Calculated properties

formula, space group, system, theory, remark, substitutional energy [eV]
magnesium gallium aluminum oxide Mg₃GaAlO₆, R3m, "N-on-O substitution (site 4 of 6), 1 in every 24 substituted", GGA-PBE, -, 4.35
rutile vanadium dioxide, -, "Al-on-vanadium substitution, 1 in every 8 substituted", r²SCAN, doubtful: it includes the strain energy of another functional's geometry, -0.81
Sb₂SSeI₂, P2₁/m, "Ti-on-Sb substitution (3-fold site), 1 in every 8 substituted", MACE-MPA-0+D3(BJ) (machine-learned potential), -, -1.65
tetragonal InTe, I4/mcm, "Pb substituting for In (4-fold site), 1 in 16", GGA-PBE, doubtful, 0.65
titanium carbide Ti₈C₅, R-3m, "P-on-C substitution (site 2 of 3), 1 in every 10 substituted", GGA-PBEsol, -, 0.19
hafnium zirconium tin selenide HfZrSnSe₆, P3m1, "As-on-Se substitution (site 1 of 6), 1 in every 24 substituted", SevenNet-l3i5+D3(BJ) (machine-learned potential), -, 0.97
ordered Mg₀.₅Cd₀.₂₅Zn₀.₂₅O, Pmm2, "B-on-Zn substitution, 1 in every 4 substituted", PBEsol+D3(BJ), doubtful: it includes the strain energy of another functional's geometry, 1.05
W2Se3Te, P3m1, "Bi substituting for W (next to 6 Se), 1 in 8", rev-vdW-DF2, doubtful: it includes the strain energy of another functional's geometry, 4.22